Computed values

PBEsol run on MgGaAl in Imma, no. 74 finished: D(E) averaged from about 0.2 eV below to about 0.2 eV above E_F = 0.376 states/eV per atom, free-carrier plasma energy averaged over all directions = 8.604 eV, direction-averaged ρλ = 8.199 10⁻¹⁶ Ω m²
r²SCAN run on MoNiCu in P-6m2, no. 187 finished: D(E) averaged from about 0.2 eV below to about 0.2 eV above E_F = 0.374 states/eV per atom, mean Fermi speed = 4.634 10⁵ m/s
PBEsol run on Ti4Bi2Sb5As in Amm2, no. 38, under biaxial strain of -2.4% in the (010) plane finished: calculated E_g = 0.00 eV
r²SCAN run on TaNbGe2Si2 in Amm2, no. 38 finished: mean atomic volume = 15.4 Å3/atom
MS-PBEl run on fluorite-type SnO2 finished: relative total energy (Cc phase taken as zero) = -113.1 meV atom⁻¹
r²SCAN run on beta-MgAgSb in P4/nmm, +2.25% biaxial strain in the (100) plane, other dimensions held finished: D(E) averaged from about 0.2 eV below to about 0.2 eV above E_F = 0.118 states/eV per atom, total energy per atom referenced to zero strain = 9.760 meV atom⁻¹, average in-plane normal stress (+ tensile, − compressive) = 2.921 GPa
MACE-MPA-0 (machine-learned potential) run on Cu2MgSnSSe3 in Cm, no. 8, fixed Cu2CdSnSSe3 cell (remark: without LO-TO splitting) finished: ω_max(Γ) = 280 cm⁻¹
PBEsol run on Li2GaAlO4 in I-4, no. 82 (remark: doubtful) finished: m_h* (harmonic average over directions) = 3.283 mₑ
r²SCAN run on Ti2Co in I4/mcm, no. 140 finished: mass density = 5.817 g/cm3, mean NN distance = 2.515 Å, unit-cell edge length a = 5.842 Å, cell length c = 5.174 Å, mean distance d_avg of the 15 nearest atoms from the Ti site = 2.938 Å
HSE06 run on CaIrRh in Imma finished: mean atomic volume = 17.6 Å3/atom
PBEsol run on In2Ga2As3Sb in P3m1, no. 156, uniaxial [1-100] strain of +1.6% (remark: without LO-TO splitting) finished: ω_max(Γ) = 244 cm⁻¹
M06 run on Al4N3P in Cm, no. 8 finished: calculated E_g = 2.14 eV